DFT results

CaPt3Si (I4mm); PBEsol; volume: 17.5 Å³/atom
YGe$_{3}$ (Pm-3m); HSE06; formation energy: -0.37 eV/atom
InAl3N4 (Amm2); PET-OMat-S (machine-learned potential); mean lattice thermal conductivity at 300 K: 70.20 W/(m K); mean lattice thermal conductivity at 300 K with a single isotope of each element: 70.65 W/(m K)
In$_{3}$Al$_{2}$P$_{3}$Sb$_{2}$ (R3m); PBEsol; lowest optical phonon at the zone centre (negative if imaginary): 28.40 cm⁻¹
Ta$_{3}$NbAsN$_{3}$ (Cm); LDA; theoretical band gap: 0.00 eV
HfZrTa2V4Ge4 (I4mm); r²SCAN; density of states within about 0.4 eV of the Fermi level: 0.445 states/eV per atom; highest zone-centre vibration of the computed cell: 328.7 cm⁻¹; energy of mixing from HfTaV2Ge2 and ZrTaV2Ge2 in the P4mm structure: 0.297 meV/atom
Ca2LaTaO6 (C2/m); r²SCAN; lowest optical phonon at the zone centre (negative if imaginary): -37.41 cm⁻¹; mean electronic relative permittivity: 4.116; long-wavelength refractive index (mean over directions): 2.029
MoCu (Pmmn); PBEsol; volume: 13.6 Å³/atom